Formula & Space group & System & Theory & Unit cell dimension a [Å] & Cell parameter along the b axis [Å] & Unit-cell edge length c [Å] & Crystallographic density Dx [g/cm³] & Average nearest-neighbor distance [Å] & Shortest Sn–neighbor distance in the first coordination shell [Å] \\
\hline
monoclinic ordered Sn₀.₁₂₅Ge₀.₈₇₅Se & Cm, no. 8 & uniaxial strain ∥ [100]: +2% & rev-vdW-DF2 & 9.021 & 7.783 & 11.04 & 5.395 & 2.602 & 2.789 \\